DFT results

Calculations on Sr3CrO5 (I4/mcm) with r2SCAN+U yield a formation energy per atom of -2.83 eV/atom. With r2SCAN+rVV10, we obtain for BiAs₂S₄ (P1) a formation energy per atom of -0.18 eV/atom. With r2SCAN, we obtain for ZnIr2S4 (Fd-3m) a formation energy per atom of -0.64 eV/atom. With r2SCAN+rVV10, we obtain for CdGaSbTe (R3m) a formation energy per atom of -0.32 eV/atom. Calculations on Ca₂NiRuO₆ (C2/m) with r2SCAN+U yield a formation energy per atom of -2.06 eV/atom. With r2SCAN+U, we obtain for AlWO₄ (C2/m) a formation energy per atom of -2.67 eV/atom. Calculations on Mo3Se4 (R-3) with r2SCAN yield a formation energy per atom of -0.60 eV/atom. With r2SCAN, we obtain for HgZn2S3 (Fdd2) a formation energy per atom of -0.71 eV/atom.